Computed values

We ran r2SCAN ΔSCF on r2SCAN+rVV10 geometries on a C atom (bonded to 2 H, C and S) of intact adsorbed EtSH on dehydrated amorphous SiO<sub>2</sub> with strained, exposed Si sites and 1.4 free OH/nm² (at a coverage of 0.69/nm²) (remark: not checked against measurements; one small patch, and a learned potential made the glass; the surface is metastable, as it has a lower form; at best metastable, as a reacted form is lower) and found that its core-level C 1s binding-energy shift (relative to C bonded to 2 H, C and S in gaseous EtSH) is 0.80 eV, its initial-state part of the C 1s shift (relative to C bonded to 2 H, C and S in gaseous EtSH) is 1.69 eV and its final-state (screening) part of the C 1s shift (relative to C bonded to 2 H, C and S in gaseous EtSH) is -0.89 eV.

We ran PBEsol Born charges on the cell's unreacted O-H bonds (14, held in place) around the step O-H* + MoF6 → O-MoF5* + HF on hydroxylated α-Al2O3(0001), with 15.3 bridging OH per nm² (1.4 nm² cell) (remark: not checked against measurements; the product may have lower forms; rough, from few k-points) and found that its sum of the infrared intensities of their stretching vibrations after the step, for light polarized along the surface normal is 87 km/mol.

When the gas-phase ligand exchange MoH2Cp2 + AlCl3 → MoHCp2Cl + AlHCl2 is calculated with transition-state theory with Eckart tunneling on ωB97M-V//ωB97X-D3(BJ) (remark: not checked against measurements; the pair may be trapped as a complex), the log10 rate constant (cm3 molecule-1 s-1, 100 °C, high-P limit) is -20.8, the log10 rate constant (cm3 molecule-1 s-1, 200 °C, high-P limit) is -18.5, the log10 rate constant (cm3 molecule-1 s-1, 300 °C, high-P limit) is -17.7 and the log10 rate constant (cm3 molecule-1 s-1, 400 °C, high-P limit) is -17.3.

We ran PBEsol on r2SCAN geometries on the model's 3 O atoms bonded to two Hf and one W in the monoclinic HfO2(010) in a stack of monoclinic HfO2(010) between W(110) electrodes (remark: atoms' shifts narrowly missed their lab check; one small model of the interface; the shift's zero is unsure by a few tenths of an eV) and found that its mean O 1s binding energy shift in the initial-state approximation with respect to the average line position in monoclinic HfO<sub>2</sub>(010) at 3 to 5.5 Å from the metal is 0.09 eV, its lowest initial-state O 1s XPS chemical shift, referenced to the average peak position in monoclinic HfO<sub>2</sub>(010) between 3 and 5.5 Å from the metal is 0.02 eV and its highest O 1s binding-energy shift in the initial-state approximation, referenced to the average 3–5.5 Å from the metal in monoclinic HfO<sub>2</sub>(010) is 0.18 eV.

When the gas-phase ion-pair formation e⁻ + Hacnac → CH3C(O)CHC(CH3)NH⁻ + CH3⁺ + e⁻ (parent molecule: 4-methylamino-3-penten-2-one) is calculated with r2SCAN-D4//ωB97X-D3(BJ) (remark: not checked against measurements), the thermodynamic threshold energy at 0 K is 10.99 eV.

We ran PBE0-D3(BJ)/SMD//B3LYP-D4 on the aqueous cleavage of the Si-Si bond of SiH3-SiH3 (a cluster model of silicon) by OH⁻ (3 further explicit waters, etchant at 1 mol/L, associative path) (remark: this method missed its lab check) and found that its ΔG of the product complex vs. separated reactants (25 °C) is -54.1 kJ/mol.

When the gas-phase dissociation InH3(PMe3) → InH2(PMe3) + H is calculated with B2GP-PLYP-D3(BJ)//ωB97X-D3(BJ) (remark: not checked against measurements), the bond dissociation energy D_0 is 3.05 eV.

When the reaction Si-O + H2 → Si-H + H-O of one molecule with one Si-O bond in amorphous Si-O-C network in which 9% of the atoms are C and none are H (model stoichiometry Si<sub>42</sub>C<sub>10</sub>O<sub>64</sub>) (lowest-lying among such bonds considered) is calculated with rev-vdW-DF2 on r2SCAN+rVV10 geometries (remark: barely checked against measurements; the glass is a bond-switching model; probably about 0.2 eV too low, to judge by coupled cluster on molecules), the energy of the activated complex relative to the free gas and the bare glass is 1.49 eV.

When an In atom (bonded to 5 O; 3.58 Å from the defect) at an O vacancy holding one H (charge +1; as H on metal; the missing O was bonded to 1 Ga and 2 Zn; nearest metals Ga at 1.8 Å, Zn at 1.9 Å, Zn at 2.3 Å, Zn at 2.6 Å and Ga at 3.3 Å) in amorphous In-Ga-Zn oxide (In:Ga:Zn = 1:3:6) is calculated with HSE06 on r2SCAN geometries (remark: such values missed their lab check, which had only other elements; a learned potential made the glass), the ¹¹⁵In NMR quadrupolar coupling parameter C_Q is 216 MHz.

When W migration by the vacancy mechanism in Ti2AlN (P63/mmc) (on Al's site, paired with a vacancy of Al) is calculated with DFT-r2SCAN, the Bader charge of W in the lowest-energy configuration is -2.20 e, the magnetic moment of W in the lowest-energy state is 0.01 μ_B, the defect-induced volume change upon relaxation, lowest-energy state is -0.6 Å³, the d<sub>min</sub>(W-Ti) in the lowest-energy configuration is 2.80 Å and the d<sub>min</sub>(W-Al) in the lowest-energy configuration is 2.92 Å.

When Ni on C's site in 4H-SiC (P63mc) (4H polytype, quasi-cubic (k) C site, charge +2, Ni relaxed off the site, like an interstitial beside a vacancy, no free-carrier scattering, 1e20 defects/cm³) is calculated with HSE06 (partly with r2SCAN force constants) + T-matrix and Boltzmann transport (remark: the same calculation in r2SCAN missed its lab check on dopants that give free carriers; from a small supercell, whose images affect the defect strongly), the average phonon-defect scattering rate at 2 THz due to the mass difference only is 0.22 ns⁻¹, the average phonon-defect scattering rate at 3 THz due to the mass difference only is 1.3 ns⁻¹, the average phonon-defect scattering rate at 4 THz due to the mass difference only is 5.6 ns⁻¹, the average phonon-defect scattering rate at 6 THz due to the mass difference only is 76 ns⁻¹, the average phonon-defect scattering rate at 8 THz due to the mass difference only is 120 ns⁻¹ and the average phonon-defect scattering rate at 12 THz due to the mass difference only is 52 ns⁻¹.

When the gas-phase reaction AsCl2(OEt) → AsCl2 + OEt is calculated with a collision-limit estimate on CCSD(T)//PBE0-D3(BJ) (remark: not checked against measurements), the upper bound on log10(k∞/s⁻¹) at 200 °C is -14.9, the upper bound on log10(k∞/s⁻¹) at 300 °C is -8.8 and the upper bound on log10(k∞/s⁻¹) at 400 °C is -4.6.

When a single W adatom on one layer of pseudomorphic Ta on Mo(110) is calculated with transition-state theory on r2SCAN+rVV10 (remark: not checked against measurements; the added element's arrangement is assumed), the rate constant k<sub>hop</sub>(25 °C) per path, easiest direction is 140 s⁻¹, the rate constant k<sub>hop</sub>(100 °C) per path, easiest direction is 16000 s⁻¹, the rate constant k<sub>hop</sub>(250 °C) per path, easiest direction is 3.3e+06 s⁻¹ and the rate constant k<sub>hop</sub>(400 °C) per path, easiest direction is 6.4e+07 s⁻¹.

When polar orthorhombic (Pca21) Hf0.5Zr0.5O2 with Lu on 6.25% of the cation sites and compensating vacancies on 1.56% of the O sites ((111) film at 0% biaxial strain, one quasi-random Hf15Zr15Lu2O63 cell, single domain, axis 1 the long one and 3 along the polarization as counted from fluorite) is calculated with r2SCAN+rVV10 (remark: not checked against measurements), the d<sub>33</sub>,f along the film normal is -1.73 pm/V.

When the gas-phase dissociation SiEtCl3 → SiCl3 + C2H5 is calculated with r2SCAN-D4//ωB97X-D3(BJ) (remark: not checked against measurements), the bond dissociation energy D_0 is 3.50 eV.

We ran r2SCAN molecular dynamics on the recoil ejection of O from the surface of pristine Ru(0001) after an uptake of 4.0 O atoms nm⁻² (outermost O atom with 3 O-Ru bonds to the surface, 6.472 eV recoil along the outward surface normal, 0.76 nm² cell, 0 K, single trajectory) and found that its peak magnitude of the restoring force acting on the O recoil is 4.78 eV/Å, its O rise at F<sub>max</sub> is 0.80 Å, its off-normal flight angle at the point of O escape is 5 degrees, its E<sub>kin</sub>,∥(O) on clearing the surface is 0.00 eV, its slab kinetic energy as the O atom clears the surface is 0.16 eV and its max atomic displacement (slab atoms, at the time of O escape) is 0.13 Å.

When an O atom (neighbours Ga at 1.93 Å (which has 6 O), Zn at 1.94 Å (5 O), In at 2.07 Å (5 O)) in amorphous-phase InGaZnO<sub>4</sub> (quenched, defect-free, sample ID 5) is calculated with DFT-r2SCAN (remark: not checked against measurements; a learned potential made the glass), the initial-state O 1s core-level binding energy shift relative to the O average in the defect-free film is -0.61 eV.

We ran RPBE on an atom of aluminum in place of silicon at the coincidence boundary between the Si-terminated (111) face of CoSi<sub>2</sub> and (0001)-oriented β-Si<sub>3</sub>N<sub>4</sub> (solute coverage 1 atom per 0.49 nm², 4:1 coincidence cell, 0° rotation, Si<sub>3</sub>N<sub>4</sub> strained -1.2% and -1.2%) (remark: the same calculation in r2SCAN missed its lab check; an idealized interface, with no sites tried inside the Si3N4; the fracture surfaces are metastable; includes a transfer of charge that parted faces wouldn't have) and found that its ΔW<sub>sep</sub> per solute atom (Rice-Wang), solute on the Si<sub>3</sub>N<sub>4</sub> fracture surface, negative for embrittlement is 1.30 eV.

When WOCl<sub>3</sub> (P4<sub>2</sub>/mnm) is calculated with RPBE//rev-vdW-DF2 (remark: not checked against measurements; has imaginary modes), the E<sub>f</sub> (from solid W and O₂ gas and Cl₂ gas) is -1.15 eV atom⁻¹.

When the gas-phase reaction SiCl3(NHMe) → SiCl3 + NHMe is calculated with a collision-limit estimate on r2SCAN-D4//PBE0-D3(BJ) (remark: not checked against measurements), the upper bound on log10(k∞/s⁻¹) at 200 °C is -25.0, the upper bound on log10(k∞/s⁻¹) at 300 °C is -17.3 and the upper bound on log10(k∞/s⁻¹) at 400 °C is -11.9.

We ran optB86b-vdW on a bilayer of MoSSe (Se-Mo-S from the bottom) on MoSSe (S-Mo-Se from the bottom) midway between AbA BaB and AbA CbC stacking (stacking written from the bottom layer up, anion sites capitalized) (remark: not checked against measurements; sensitive to the choice of valence shells) and found that its total energy minus that of the AbA BaB stacking sequence is 25.81 meV per unit cell and its interlayer spacing d (between the facing atomic planes) is 3.369 Å.

When [Cu(C<sub>2</sub>H<sub>6</sub>O<sub>7</sub>P<sub>2</sub>)(H<sub>2</sub>O)]- in aqueous media (distorted T-shaped, singlet, ligand bound by 2 phosphoryl O, protonated at alcohol O and phosphoryl O ×2; ligand, in any protonation state: 1-hydroxyethane-1,1-diphosphonate) is calculated with ωB97M-V/SMD//B3LYP-D4 with no outer waters, the E<sub>HOMO</sub> is -8.433 eV, the ε<sub>LUMO</sub> (orbital may be diffuse) is 0.593 eV, the solvation energy from a continuum solvent model is -347.4 kJ/mol and the dipole moment about the center of mass is 15.31 D.

We ran DFT-r2SCAN on Rh (fcc) sigma-9 (221)[1-10] symmetric tilt boundary containing Cu (substituted for the most compressed Rh atom, one solute atom per 0.87 nm² of grain boundary) (remark: this method missed its lab check) and found that its energy change on moving the solute from a substitutional site in bulk Rh to the segregation site is -0.13 eV.

We ran DFT-HSE06 on hydrogen diffusing interstitially in m-ZrO<sub>2</sub> (path: the lowest for long-range travel within one plane, charge +1) (remark: a rival form or path lies close; not checked against measurements) and found that its lowest principal component of the activation elastic dipole tensor, transition state minus the orientation average of the ground state (positive if the crystal expands) is -4.1 eV, its middle principal value of the elastic dipole difference between the transition state and the orientational average of the ground state, positive for expansion is 1.8 eV and its highest principal value of the activation elastic dipole tensor (saddle point minus orientation-averaged ground state, positive for expansion) is 6.4 eV.

When a C atom (bonded to 3 H and C; one of 6 alike) of intact adsorbed SiH2(NHtBu)2 on hydroxyl-covered monoclinic HfO<sub>2</sub>(-111) with OH densities of 2.3 nm⁻² (terminal) and 2.3 nm⁻² (bridging) (at a coverage of 0.76/nm²) is calculated with r2SCAN ΔSCF on r2SCAN+rVV10 geometries (remark: not checked against measurements), the core-level C 1s binding-energy shift (relative to C bonded to 3 H and C in gaseous SiH2(NHtBu)2) is -0.75 eV, the initial-state part of the C 1s shift (relative to C bonded to 3 H and C in gaseous SiH2(NHtBu)2) is 0.37 eV and the final-state (screening) part of the C 1s shift (relative to C bonded to 3 H and C in gaseous SiH2(NHtBu)2) is -1.12 eV.

When the gas-phase reaction AlMe2(acac) → AlMe2 + acac (acac: acetylacetonato) is calculated with ωB97M-V//PBE0-D3(BJ) (remark: not checked against measurements), the BDE at 298 K is 582.3 kJ/mol, the Gibbs energy change on reaction at 298 K and 1 bar is 519 kJ/mol, the Gibbs energy change on reaction at 500 K and 1 bar is 475 kJ/mol and the Gibbs energy change on reaction at 700 K and 1 bar is 432 kJ/mol.

When a chlorine atom occupying a phosphorus lattice site in zinc-blende InP (F-43m) (+2 charge state, excluding phonon scattering by free carriers) is calculated with HSE06 (partly with r2SCAN force constants) + T-matrix and Boltzmann transport (remark: the same calculation in r2SCAN missed its lab check on dopants that give free carriers; the defect's scattering is probably a little low), the defect concentration for a 10% reduction in lattice thermal conductivity at 300 K is 8.3e+17 per cm³ and the defect concentration for a 50% reduction in lattice thermal conductivity at 300 K is 1.8e+19 per cm³.

We ran ωB97M-V//ωB97X-D3(BJ) on gaseous TiCl(NH3)⁻ (triplet, anion of: amminechlorotitanium) (remark: the singlet is spin-contaminated, so the true gap is probably about twice this; spin-contaminated) and found that its ΔE<sub>elec</sub>(singlet − triplet) is 0.46 eV.

When brittle cleavage parallel to the (110) crystallographic plane of LiF (Fm-3m) (both surfaces Li–F terminated, initial interplanar distance 1.41 Å at the cleavage plane) is calculated with DFT-r2SCAN (remark: on a k-mesh that may miss the band edges), the theoretical energy gap E<sub>g</sub> with the separation across the cleavage plane rigidly increased by 0.15 Å is 10.06 eV, the theoretical energy gap E<sub>g</sub> with the separation across the cleavage plane rigidly increased by 0.3 Å is 9.71 eV, the theoretical energy gap E<sub>g</sub> with the separation across the cleavage plane rigidly increased by 0.45 Å is 9.29 eV, the theoretical energy gap E<sub>g</sub> with the separation across the cleavage plane rigidly increased by 0.56 Å is 8.97 eV, the theoretical energy gap E<sub>g</sub> with the separation across the cleavage plane rigidly increased by 0.6 Å is 8.85 eV and the theoretical energy gap E<sub>g</sub> with the separation across the cleavage plane rigidly increased by 0.8 Å is 8.27 eV.

When a-SiO<sub>2</sub>/a-InGaZnO<sub>4</sub> interface with a nearby oxygen vacancy (site with 1 Ga, 1 In and 2 Zn neighbors in amorphous InGaZnO<sub>4</sub>, 3.3 Å away from interface 1) is calculated with DFT-HSE06 (remark: one site in one model; this method missed its lab check), the isotropic hyperfine coupling constant A<sub>iso</sub> of the 115In nucleus with the most spin density, charge state +1 is 4057.2 MHz.

When gaseous ZnMe(GeH3) (name: (germyl)(methyl)zinc) is calculated with ωB97M-V//ωB97X-D3(BJ), the Zn 4s component of the MO hosting the attached electron after geometry relaxation of the anion is 35 %, the Ge 4p component of the MO hosting the attached electron after geometry relaxation of the anion is 8 %, the C 2p component of the MO hosting the attached electron after geometry relaxation of the anion is 7 %, the Ge 4s component of the MO hosting the attached electron after geometry relaxation of the anion is 6 %, the H 1s component of the MO hosting the attached electron after geometry relaxation of the anion is 5 % and the added-electron orbital character not attributable to occupied free-atom shells (geometry-optimized anion) is 36 %.

We ran HSE06 (relaxed in HSE06) on H_i in a-In-Ga-Zn-O (In:Ga:Zn = 2:3:1) (174-atom supercell, sample 2) (remark: a learned potential made the glass; the activation energy is too high, to judge by measurements) and found that its minimax barrier for long-range diffusion starting at the lowest-energy site, charge state +1 is 1.52 eV.